Task: estimate the r²SCAN+rVV10 result for SnS-type Janus monolayer SiGeSe2 having Si–Se atoms on the top face and Ge–Se atoms on the bottom face (whole-layer polarization reversal at constant lattice, s the path length counting all atoms) (remark: not checked against measurements).
Answer: cation off-centring along the armchair axis at path coordinate s = 0.23 Å 0.58 Å, cation off-centring along the armchair axis at path coordinate s = 0.55 Å 0.36 Å, cation off-centring along the armchair axis at path coordinate s = 0.85 Å 0.15 Å, cation off-centring along the armchair axis at path coordinate s = 1.13 Å 0.06 Å, cation off-centring along the armchair axis at path coordinate s = 1.39 Å -0.03 Å and cation off-centring along the armchair axis at path coordinate s = 1.74 Å -0.23 Å